DFT results

1. Pr-doped monoclinic HfO₂ (P21/c) with Pr on 18.8% of cation sites and charge-compensating vacancies on 4.69% of O sites, stress-free, one quasi-random Hf26Pr6O61 cell: PBEsol (remark: not checked against measurements) ε_∞ (mean) 4.82
2. HfO₂:Y,F (P21/c monoclinic) with 3.12% cation-site Y and 1.56% anion-site F, stress-free, one quasi-random Hf31YO63F cell: PBEsol (remark: not checked against measurements) ε_∞ (mean) 4.89
3. N,H-codoped tetragonal ZrO₂ (P42/nmc) with anion-site fractions of 1.56% N and 1.56% H, stress-free, Zr32O62NH cell: HSE06 (remark: not checked against measurements) ε_∞ (mean) 4.81
4. monoclinic P21/c HfO₂ co-doped with Mg (6.25%) and W (6.25%) on the cation sublattice, stress-free, one quasi-random Hf28Mg2W2O64 cell: r2SCAN+rVV10 (remark: not checked against measurements) ε_∞ (mean) 4.68
5. polar Pca2₁ Hf₀.₅Zr₀.₅O₂ with cation-site fractions of 3.12% Ge and 3.12% Ce, stress-free, one quasi-random Hf15Zr15GeCeO64 cell: LDA (remark: not checked against measurements) ε_∞ (mean) 5.40
6. monoclinic (P21/c) ZrO2 with Se on 3.12% of the anion sites, stress-free, Zr32O62Se2 cell: HSE06 (remark: not checked against measurements) ε_∞ (mean) 4.81
7. tetragonal (P42/nmc) Hf0.5Zr0.5O2 with Al on 6.25% of the cation sites and H on 3.12% of the anion sites, stress-free, one quasi-random Hf15Zr15Al2O62H2 cell: PBEsol (remark: not checked against measurements; the tetragonal cell is distorted, and is tetragonal only on average; the cell is held, and may deform if free) ε_∞ (mean) 5.22
8. tetragonal (P42/nmc) Hf0.5Zr0.5O2 with Sn on 6.25% of the cation sites, clamped to the polar phase's (111) plane at +2% biaxial strain, in its own lowest orientation, one quasi-random Hf15Zr15Sn2O64 cell: r2SCAN (remark: not checked against measurements; the tetragonal cell is distorted, and is tetragonal only on average) ε_∞ (mean) 4.79
9. monoclinic (P21/c) Hf0.5Zr0.5O2 with Li on 6.25% of the cation sites and compensating vacancies on 4.69% of the O sites, stress-free, one quasi-random Hf15Zr15Li2O61 cell: r2SCAN (remark: not checked against measurements) ε_∞ (mean) 4.52
10. monoclinic (P21/c) Hf0.5Zr0.5O2 with Ga on 3.12% of the cation sites, Sc on 3.12% of the cation sites and compensating vacancies on 1.56% of the O sites, stress-free, one quasi-random Hf15Zr15GaScO63 cell: LDA (remark: not checked against measurements) ε_∞ (mean) 5.09
11. Hf₀.₅Zr₀.₅O₂ in the tetragonal P42/nmc phase with 9.38% scandium and 9.38% phosphorus substitution on the cation sublattice, stress-free, one quasi-random Hf13Zr13Sc3P3O64 cell: r2SCAN (remark: not checked against measurements; the tetragonal cell is distorted, and is tetragonal only on average; the cell is held, and may deform if free) ε_∞ (mean) 4.64
12. Hf₀.₅Zr₀.₅O₂ in the tetragonal P42/nmc phase with 6.25% lanthanum and 3.12% tungsten substitution on the cation sublattice, stress-free, one quasi-random Zr15Hf14La2WO64 cell: PBEsol (remark: not checked against measurements; the tetragonal cell is distorted, and is tetragonal only on average) ε_∞ (mean) 5.40
13. polar Pca2₁ phase of Hf₀.₂₅Zr₀.₇₅O₂ with 12.5 cat.% La and compensating vacancies on 3.12% of O sites, stress-free, one quasi-random Zr21Hf7La4O62 cell: r2SCAN (remark: not checked against measurements; the polar phase is strongly distorted) ε_∞ (mean) 4.85
14. polar orthorhombic (Pca21) ZrO2 with Tm on 6.25% of the cation sites and compensating vacancies on 1.56% of the O sites, stress-free, one quasi-random Zr30Tm2O63 cell: PBEsol (remark: not checked against measurements) ε_∞ (mean) 5.42
15. tetragonal (P42/nmc) HfO2 with Ba on 6.25% of the cation sites and Nb on 12.5% of the cation sites, stress-free, one quasi-random Hf26Nb4Ba2O64 cell: LDA (remark: not checked against measurements; the tetragonal cell is distorted, and is tetragonal only on average; the cell is held, and may deform if free) ε_∞ (mean) 5.28
16. t-phase HfO₂ (P42/nmc) with 3.12% Be (cation-site basis) and 1.56% compensating O vacancies (O-site basis), clamped to the polar phase's (111) plane at -2% biaxial strain, in its own lowest orientation, one quasi-random Hf31BeO63 cell: r2SCAN+rVV10 (remark: not checked against measurements; the tetragonal cell is distorted, and is tetragonal only on average) ε_∞ (mean) 4.67
17. tetragonal (P42/nmc) ZrO2 with Ho on 18.8% of the cation sites and compensating vacancies on 4.69% of the O sites, stress-free, one quasi-random Zr26Ho6O61 cell: r2SCAN+rVV10 (remark: not checked against measurements; nearer to cubic than to tetragonal) ε_∞ (mean) 4.89
18. tetragonal (P42/nmc) HfO2 with Al on 3.12% of the cation sites, Sc on 3.12% of the cation sites and compensating vacancies on 1.56% of the O sites, stress-free, one quasi-random Hf30AlScO63 cell: r2SCAN+rVV10 (remark: not checked against measurements; the tetragonal cell is distorted, and is tetragonal only on average) ε_∞ (mean) 4.65
19. polar Pca2₁ HfO₂ with cation-site fractions of 6.25% Ca and 6.25% W, stress-free, one quasi-random Hf28Ca2W2O64 cell: r2SCAN+rVV10 (remark: not checked against measurements) ε_∞ (mean) 4.83
20. Al-doped monoclinic Hf₀.₇₅Zr₀.₂₅O₂ (P21/c) with Al on 6.25% of cation sites and charge-compensating vacancies on 1.56% of O sites, stress-free, one quasi-random Hf23Zr7Al2O63 cell: r2SCAN+rVV10 (remark: not checked against measurements) ε_∞ (mean) 4.54
21. monoclinic P21/c HfO₂ co-doped with La (3.12%) and P (3.12%) on the cation sublattice, stress-free, one quasi-random Hf30LaPO64 cell: r2SCAN+rVV10 (remark: not checked against measurements) ε_∞ (mean) 4.47
22. Hf₀.₅Zr₀.₅O₂ in the polar orthorhombic Pca2_1 structure with Se substituted on 1.56% of the anion sites, stress-free, one quasi-random Hf16Zr16O63Se cell: HSE06 (remark: not checked against measurements) ε_∞ (mean) 4.67
23. polar Pca2₁ phase of Hf₀.₅Zr₀.₅O₂ with 12.5 cat.% Eu and compensating vacancies on 3.12% of O sites, stress-free, one quasi-random Hf14Zr14Eu4O62 cell: PBEsol (remark: not checked against measurements) ε_∞ (mean) 5.17
24. tetragonal (P42/nmc) ZrO₂ co-doped with Y on 12.5% and Si on 6.25% of the cation sites, with compensating vacancies on 3.12% of the O sites, stress-free, one quasi-random Zr26Y4Si2O62 cell: r2SCAN (remark: not checked against measurements; the tetragonal cell is distorted, and is tetragonal only on average; the atoms moved further after the cell was relaxed, which leaves some stress) ε_∞ (mean) 4.75